Computed values

r2SCAN+rVV10 run on Ca6N2Te3 in R-3c finished: electric field gradient V_zz at Ca = 4.40 ×10²¹ V/m², calcium electric field gradient (EFG) asymmetry parameter = 0.42, Ca NQCC (absolute value) = 4.34 MHz, highest nuclear quadrupole resonance frequency of calcium = 0.914 MHz, electric field gradient V_zz at Te = -6.49 ×10²¹ V/m², tellurium electric field gradient (EFG) asymmetry parameter = 0.39
DFT (r2SCAN) run on La2Rh4GeAs3 in P-4m2 finished: electric field gradient V_zz at La = -2.18 ×10²¹ V/m², lanthanum electric field gradient (EFG) asymmetry parameter = 0.20, La NQCC (absolute value) = 10.8 MHz, highest nuclear quadrupole resonance frequency of lanthanum = 2.31 MHz, electric field gradient V_zz at Ge = -9.32 ×10²¹ V/m², germanium electric field gradient (EFG) asymmetry parameter = 0.00